With a mean-field microkinetic model on r2SCAN+rVV10//rev-vdW-DF2 (worse than guessing on published processes), we obtain for thermal (plasma-free) ALD of Ir on Ir(111), Ir(acac)(CO)2 + N2O chemistry (doses: 10 Pa for 2 s then 100 Pa for 10 s, with 5 s purges, acac: acetylacetonate) (remark: this model missed its lab check; the model has no sink for the precursor's carbon, so any that stays limits growth; unlimited, CVD-like growth from an endless supply of gas, with solid C favoured) a net GPC (Ir, 400 °C) of 11 atoms/nm².